DFT results

Formula, Symmetry, Functional, Birefringence at 589 nm, Refractive index at 589 nm, Theoretical height of the onset of absorption above the band gap [eV]
ClISn, Pnma, "an independent-particle absorption spectrum (r2SCAN+rVV10, shifted to HSE06's gap)", 0.324, 2.69, 0.03
Cl₃Na₄PZn, P6₃/mmc, "an independent-particle absorption spectrum (r2SCAN+rVV10, shifted to HSE06's gap)", 0.407, 2.12, 0.03